Calculated properties

Within PET-OMat-S (machine-learned potential), TaNbCN [Pmm2] (uniaxial strain ε = +3% along [010]) is found to have an energy relative to the unstrained cell of 14.15 meV/atom and a uniaxial stress, positive in tension of 13.77 GPa. Ba3Ti2SnO9 [Cmmm] (+0.75% biaxial strain in the (010) plane) was studied in GGA-PBEsol, where its longest distance from Ba to its first shell of neighbours equals 2.886 Å and its strain normal to the (010) plane equals -0.442 %. Within GGA-PBE, K2Ta2P3Cl3 [Amm2] is found to have an energy of formation of -0.52 eV per atom. CoCu2Ni [P3m1] was studied in GGA-PBEsol, where its volume equals 10.9 Å³ per atom.